Computed values

Task: estimate the r2SCAN meta-GGA result for Na2MgF4 (Cmmm).
Answer: net magnetic moment 0.00 μB per atom